Simulation summary

amorphous SiO2 with 4.1 OH per nm², reaction O-H* + Hf(MeCp)2Me(OMe) → O-Hf(MeCp)2Me* + MeOH (Hf(MeCp)2Me(OMe) = methoxo(methyl)bis(methylcyclopentadienyl)hafnium) at a full inhibitor layer of (dimethylamino)trimethylsilane (bound by SiMe3(NMe2) + H* → SiC3H9* + C2H7N; 2.8 per nm²), 1.45 nm² cell by rev-vdW-DF2//r2SCAN+rVV10 (remark: not checked against measurements; a higher saddle may lie on the way; one patch of a glass that a learned potential made; the slab has a lower form) => energy of the transition state with respect to the separated reactants 2.61 eV, ΔE‡ (from the adsorbed state) 3.24 eV, ETS(inhibited) − ETS(uninhibited), each at its best site 3.34 eV
a-Si3N4 surface bearing 4.3 NH2 groups and 4.3 NH groups per nm², reaction [C8H17O3P]H* + RuO4 → [C8H17O3P]ORuO2(OH)* at a full inhibitor layer of octylphosphonic acid (bound by OctPO3H2 + NH2* → PC8H18O3* + NH3; 4.3 per nm²), A = 1.16 nm² per cell by optB88-vdW//r2SCAN+rVV10 (remark: not checked against measurements; its edge-sharing tetrahedra may be unusually reactive; one patch of a glass that a learned potential made; the slab has a lower form) => energy of the transition state with respect to the separated reactants 0.56 eV, ΔE‡ (from the adsorbed state) 1.05 eV, reaction energy before product desorption, relative to the separated reactants -1.32 eV